{"compound": "anatase TiO2 co-doped with 1 Be substituting for Ti and 2 interstitial H per 16 formula units", "system": "lowest arrangement found, stress-free, space group P1, the ideal anatase cell's axes a ≤ b", "method": "r2SCAN+rVV10", "remark": "not checked against measurements", "unit-cell dimension a [Å]": 3.771, "b-axis lattice constant [Å]": 3.786, "c [Å]": 9.532, "cell volume divided by the number of formula units [Å³]": 34.01, "maximum deviation of the cell angles from 90° [deg]": 0.5}